Calculated properties

vapor-phase NH3 addition to RuOF4 producing Ru(NH2)(OH)F4 was studied in ωB97X-D3(BJ) (remark: spin-contaminated), where its zero-point contribution to the reaction enthalpy equals -3.1 kJ/mol.